NaRa2O6I (Fm-3m) was studied in PBEsol, where its CBM effective mass equals 0.43 m₀.